DFT results

O6OsRuTl (No. 46) by r2SCAN → calculated band gap 0.00 eV